First-principles data

* zinc-blende SiGe (F-43m), interstitial B, an ordered alloy, charge 0, spin 1/2, about Cs symmetry, nucleus: Ge with 4 Si at 2.41 to 2.47 Å, 3.47 Å from the atom with the most spin: HSE06 (remark: this charge is never the stable one; the isotropic part lacks core polarization) smallest-magnitude principal value of the ⁷³Ge hyperfine tensor -21.7 MHz, intermediate-magnitude principal value of the ⁷³Ge hyperfine tensor -23.5 MHz, ⁷³Ge A-tensor eigenvalue of largest magnitude -24.1 MHz